scheelite ErCrO₄ | HSE06 (remark: 4f levels left out) | calculated band-gap energy 2.18 eV
Ba2RhN [P4/mmm] | r²SCAN+rVV10 (remark: metallic, and in good metals electrons carry most of the heat) | K/G 2.30 | speed of sound (longitudinal) 4.01 km s⁻¹ | speed of sound (transverse waves) 2.11 km s⁻¹ | Debye sound velocity v_D 2.35 km s⁻¹ | θ_Debye 225 K | κ_L,min 0.47 W/m·K
C16H19OP [P21] | r²SCAN+rVV10 | calculated smallest direct gap 4.37 eV
LiSi2BO6 [Ibam] | r²SCAN | electron effective mass 0.58 mₑ
Ca₃Co(CN)₃ [P6₃/m, No. 176] | r²SCAN | incompressibility 76 GPa
TiCr₃Ga₂C₂ [P3m1, No. 156] | r²SCAN | magnetization M 0.00 μ_B/atom
Al2Ge2O7 [C2/m] | r²SCAN | calculated smallest direct gap 4.62 eV
NaNp₂F₉ [Pnma, No. 62] | r²SCAN | incompressibility 79 GPa
Ta₂Nb₂Tc [I4/mmm, No. 139] | r²SCAN | reflectance at 450 nm 56 % | reflectance at 550 nm 55 % | reflectance at 633 nm 57 % | reflectance at 650 nm 58 %
Ag₆Au [R3̄m, No. 166] | r²SCAN | density of states at the Fermi energy 0.26 per eV per atom
SrCu₃Ti₄O₁₂ [Im3̄, No. 204] | r²SCAN | E_hull 20 meV per atom | cohesive energy E_c 5.89 eV per atom | mass density 5.37 g/cm^3
Ba₃Pd₄Si₄ [Immm, No. 71] | r²SCAN | elastic stiffness C11 115 GPa | elastic stiffness C12 50.6 GPa | elastic stiffness C13 58.9 GPa | elastic stiffness C22 105 GPa | elastic stiffness C23 57.8 GPa | elastic stiffness C33 119 GPa
Cs₂Cu₂Si₈O₁₉ [P2₁/m, No. 11] | r²SCAN shifted to the HSE06 gap | refractive index at 589 nm for light polarized along b 1.49 | real part of the refractive index at 589 nm with the electric field 34° off the a axis 1.53 | refractive index at 589 nm at 29° to the c axis 1.54
PdPtAl₂ [Fm3̄m, No. 225] | r²SCAN | free-carrier plasma energy without interband screening 8.08 eV | lowest bulk plasmon energy 19.17 eV | plasmonic FOM (−Re ε/Im ε) at 633 nm 3.0 | percentage of solar radiation absorbed by an opaque slab 26 % | daylight transmission at 10 nm thickness 68 % | interband ε_2 averaged over 800–2500 nm 7.7
Sr₅Fe₄WO₁₅ [C2/m, No. 12] | r²SCAN+U | elastic stiffness C44 62.9 GPa | elastic stiffness C55 93.2 GPa | elastic stiffness C66 96.2 GPa | elastic stiffness C15 13.8 GPa | elastic stiffness C25 -8.4 GPa | elastic stiffness C35 -5.1 GPa
ordered Ta₀.₁₈₇₅Nb₀.₈₁₂₅ [Amm2, No. 38] | r²SCAN | ρλ figure of merit along the worst transport axis 4.76 ×10⁻¹⁶ Ω m²
C₁₂H₁₀N₂O [Pc, No. 7] | r²SCAN+rVV10 shifted to the HSE06 gap | refractive index at 589 nm at 10° to the c axis 1.72 | real part of the refractive index at 589 nm with the electric field 27° off the a axis 1.98 | refractive index at 589 nm for light polarized along b 2.01
CaLa₃N [Pm3̄m, No. 221] | r²SCAN+rVV10 | Ca 3d partial density of states at the Fermi level per eV per Ca atom 0.69 | La 5d partial density of states at the Fermi level per eV per La atom 1.37 | La 4f partial density of states at the Fermi level per eV per La atom 0.089 | N 2p partial density of states at the Fermi level per eV per N atom 0.10
Rb₂Cu₂ScS₄ [C2/m, No. 12] | r²SCAN | density of states at the Fermi energy 0.33 per eV per atom
Fe5Si [Cmmm] | r²SCAN | μ_0M_s 2.10 T | spin polarization at the Fermi level -40 %
Ra₂CdReO₆ [Fm3̄m, No. 225] | r²SCAN | μ_0M_s 0.078 T
LaRhPtAl₂ [P4/nmm, No. 129] | r²SCAN | hyperbolic window width 0.00 eV | interband ε_2 averaged over 800–2500 nm 41
CsPSeS₂ [Immm, No. 71] | r²SCAN+rVV10 shifted to the HSE06 gap | refractive index in the long-wavelength limit 2.13 | optical dielectric constant 4.54 | optical constant n at 589 nm 2.26 | birefringence Δn at long wavelengths 0.172 | Δn at 589 nm 0.201 | threshold energy for direct absorption of 1 per micrometer 2.62 eV
ZrNiPt [Cmcm, No. 63] | r²SCAN | elastic stiffness C11 289 GPa | elastic stiffness C12 185 GPa | elastic stiffness C13 131 GPa | elastic stiffness C22 230 GPa | elastic stiffness C23 133 GPa | elastic stiffness C33 370 GPa
Pd₁₂Au₃Ga [P4/mmm, No. 123] | r²SCAN | E_f -0.16 eV per atom
ZnScVO4 [C2/m] | r²SCAN+U shifted to the HSE06 gap | refractive index in the long-wavelength limit 2.03 | optical dielectric constant 4.11 | optical constant n at 589 nm 2.08 | birefringence Δn at long wavelengths 0.034 | Δn at 589 nm 0.041 | Abbe no. 24
HfPdAs [P6̄2m, No. 189] | r²SCAN | ħω_p 2.72 eV | RMS Fermi velocity 3.05 ×10⁵ m/s | ρ_0λ product 22.1 ×10⁻¹⁶ Ω m² | lowest plasma frequency ω_p 2.46 eV | maximum Drude plasma frequency 3.18 eV | ρλ product along the best axis 18.5 ×10⁻¹⁶ Ω m²
Li3Mg(CO3)(PO4) [P21] | r²SCAN | C 2p orbital occupancy per atom 1.4 | band center ε_2p − E_VBM of occupied C states -5.82 eV | P 3p orbital occupancy per atom 1.1 | band center ε_3p − E_VBM of occupied P states -4.63 eV | O 2p orbital occupancy per atom 5.1 | band center ε_2p − E_VBM of occupied O states -2.58 eV
Ca6PN2 [C2/m] | r²SCAN | volume scaling exponent of the magnetic moment -0.02 | bulk modulus B 46.2 GPa
wurtzite InP [P6₃mc, No. 186] | r²SCAN+rVV10 | band gap pressure coefficient 83.1 meV/GPa | calculated band gap volume deformation potential -5.86 eV | calculated V(∂E_g^dir/∂V) -5.86 eV | bulk modulus B 70.4 GPa [experimental value: InP (F-43m): pressure slope of the gap = 91 meV/GPa; InP (zincblende, F-43m): bulk modulus = 71.1 GPa (single crystal, 300 K, from measured elastic constants, ultrasonic wave velocities)]
PtAu₁₄Sn [Amm2, No. 38], 119Sn nuclear gamma resonance (NGR) spectrum | r²SCAN | Sn Mössbauer isomer shift with respect to CaSnO₃ or SnO₂ 1.93 mm/s | ΔE_Q(Sn) 0.67 mm/s | tin electric field gradient (V_zz) -7.79 ×10²¹ V/m² | η of the EFG at Sn 0.45
RbFe₂I₈ [C2/m, No. 12] | r²SCAN+U+rVV10 | largest magnetic moment from the spin density integrated over an atomic sphere 3.76 μB